Computed values

| compound | symmetry | theory | result |
|---|---|---|---|
| YFeF₆ | Fm-3m, cubic | r2SCAN+U | net magnetic moment μ 0.00 μB per atom |
| FeTh2Se5 | C2/c | DFT-r2SCAN | 3d orbital population per Fe atom (occupied states) 6.4; band center ε_3d − E_VBM of occupied Fe states -3.13 eV; 6d orbital population per Th atom (occupied states) 2.3; 5f orbital population per Th atom (occupied states) 0.6; band center ε_5f − E_VBM of occupied Th states -2.00 eV; 4p orbital population per Se atom (occupied states) 4.6 |
| MnAl₂I₆Br₂ | C2/m, monoclinic | r2SCAN+U+rVV10 | Al–Br nearest-neighbor distance 2.27 angstrom; Al–I nearest-neighbor distance 2.56 angstrom; Mn–I nearest-neighbor distance 2.90 angstrom |
| Zr₃Co₂RuGa₃ | P-62m, hexagonal | DFT-r2SCAN | maximum sphere-projected spin moment 1.03 μB; mean spin-splitting energy over the uppermost 1 eV of the occupied bands 0.013 eV; average spin splitting in the lowest 1 eV of unoccupied states 0.007 eV; max. current spin polarization P_max 0.0 %; energy by which the best altermagnetic configuration is favored over the best non-altermagnetic one 17 meV per magnetic atom |